compound  space group  system  method  remark  result
the aqueous oxidation of the Ge-Si bond of Ge(OH)3-SiH3 (a cluster model of SiGe) by H2O2 with NH3  -  3 further explicit waters, etchant at 1 mol/L, its parts already together, multistep oxidation  LC-ωPBE-D3(BJ)/SMD//B3LYP-D4  this method missed its lab check; no saddle was found, so a constrained structure stands in for it  Gibbs energy of the second transition state relative to the separated reactants (Ge-Si breaks, 25 °C) 51.6 kJ/mol
Mo((CH3)3CN)2(N(CH3)2)2* dissociating to Mo((CH3)3CN)2(N(CH3)2)* + N(CH3)2* on Mo(110) with θ(Si) = 11.4 nm⁻²  -  1.75 nm² cell  harmonic transition-state theory on rev-vdW-DF2  this method missed its lab check on clean surfaces' barriers; the surface itself rearranges; may be too fast, as any rise to the separated fragments isn't counted  log10 of the forward rate constant in s⁻¹ (200 °C) 6.2; log10 of the forward rate constant in s⁻¹ (300 °C) 7.5; log10 of the forward rate constant in s⁻¹ (400 °C) 8.4; log10 of the reaction probability per collision from the gas (300 °C) 0.0
amorphous In-Ga-Zn oxide (In:Ga:Zn = 10:1:1)  -  O atom (bonded to 2 In and 1 Zn; 2.71 Å from the defect) at an O vacancy holding one H (charge -1; as H on metal; the missing O was bonded to 3 In and 1 Zn; nearest metals In at 2.1 Å, In at 2.1 Å, Zn at 2.2 Å, In at 2.6 Å and Zn at 3.7 Å)  r²SCAN  such values missed their lab check; a learned potential made the glass; it may ionize in a larger cell; metals trap two of the electrons, and in HSE06 such forms are almost never as stable as charge +1  quadrupole coupling C_Q of ¹⁷O 4.18 MHz; field-gradient asymmetry η 0.18
W(110), with half a layer of O in threefold hollows (2×1)  -  reaction SiH3(NiPr2) → SiH3* + NiPr2* (dissociative adsorption), 1.13 nm² cell  transition-state theory on rev-vdW-DF2//r2SCAN+rVV10  r2SCAN+rVV10 missed its lab check on barriers; a barrierless path may exist  log10 of the rate constant of crossing the barrier in s⁻¹ (from the adsorbed state, 100 °C) -8.3; log10 of the rate constant of crossing the barrier in s⁻¹ (from the adsorbed state, 200 °C) -3.8; log10 of the rate constant of crossing the barrier in s⁻¹ (from the adsorbed state, 300 °C) -0.9; log10 of the rate constant of crossing the barrier in s⁻¹ (from the adsorbed state, 400 °C) 1.2
(101) surface of α-cristobalite SiO2 with 4.9 Q³ silanols/nm²  -  band of the O-H stretch of hydrogen-bonded OH bonded to Si (one mode per cell) at the reacting site before the step O-Ru(C5H5)* + HCOOH → O-Ru(O2CH)* + CpH (earlier: RuCp2 binds at O-H and loses Cp as CpH), 1.6 nm² cell  rev-vdW-DF2  -  mean length of the stretching bonds 0.990 Å
ferroelectric orthorhombic hafnia  -  carbon-on-oxygen substitution (C_O), on the O site with 4 Hf neighbours at a mean 2.18 Å, net spin 0 μB at charge +6 and 1 μB at charge +5, in a metastable form at charge +5  DD-r2SCAN  it has rearranged away from the named sites; one charge is never the lowest (negative U); an unsure charge correction; a lower structure may be missing  mass-weighted displacement ΔQ between the charge states (+6/+5) 3.04 amu^½ Å; largest displacement of an atom between the charge states (+6/+5) 0.29 Å
gas-phase dissociative ionization e⁻ + BCl2(hfac) → BCl2⁺ + hfac + 2 e⁻  -  hfac: hexafluoroacetylacetonato  PBE0-D3(BJ)//ωB97X-D3(BJ)  not checked against measurements  thermochemical threshold energy at 0 K 12.84 eV
Al3Y  P6_3/mmc  vacancy-oxygen pair (V_Y–O_i)  RPBE  not checked against measurements  formation energy relative to that of O's most stable site (extreme Al-rich limit, where a native defect costs no energy) 0.08 eV; formation energy relative to that of O's most stable site (extreme Y-rich limit, where a native defect costs no energy) 3.15 eV; formation energy relative to that of O's most stable site (chemical potentials midway between their two extremes) 1.62 eV
fluorinated wurtzite ZnO(0001), with 5.6 bridging F per nm²  -  O atom (in C2H3O2; bonded to C, and to Zn of the surface; one of 2 alike) of reacted acetic acid (split into C2H3O2 (on Zn) and H (on F)), coverage 0.92 per nm²  r2SCAN ΔSCF on r2SCAN+rVV10 geometries  not checked against measurements; the slab has an unscreened polarization field; other products may be lower  core-level O 1s binding-energy shift (relative to O bonded to C in gaseous AcOH) -0.98 eV; initial-state part of the O 1s shift (relative to O bonded to C in gaseous AcOH) 1.03 eV; final-state (screening) part of the O 1s shift (relative to O bonded to C in gaseous AcOH) -2.01 eV
aqueous-phase hydrolysis of the Si-O linkage by water in the Si(OH)F2-OSiH3 cluster representing SiO2  -  no further explicit waters, etchant at 1 mol/L, associative path  PBE0-D3(BJ)/SMD//B3LYP-D4  this method missed its lab check  Gibbs energy barrier at 25 °C (largest rise from the reactants or any minimum reached first) 117.9 kJ/mol; log10 of the Eyring rate per bond in s⁻¹ (25 °C, in pure water) -7.9
InGaZnO4  -  recoiling O atom, layered, Ga/Zn-ordered structure, axes b < a < c, bonded to 3 In and 1 Zn, 182-atom cell at 0 K, kicked along [-0.12 -1 0.98], 48° from pointing at a bonded neighbour, on a line that passes 0.6 Å from the Ga atom 4.5 Å ahead  r2SCAN molecular dynamics  -  farthest excursion of the struck atom (after a recoil of 11.9 eV) 2.22 Å; farthest excursion of the struck atom (after a recoil of 14.3 eV) 2.87 Å; farthest excursion of the struck atom (after a recoil of 17.2 eV) 4.89 Å
SiH2I on Ni/Si-terminated NiSi(111) with 8.6 preadsorbed CO per nm²  -  1.16 nm² cell  rev-vdW-DF2  the surface itself rearranges; the layer rearranges into a higher form than its reference, and a lower one may exist  net Bader charge on the adsorbate 0.11 e; work function change on adsorption -0.03 eV; highest harmonic wavenumber of the adsorbate 2170 cm-1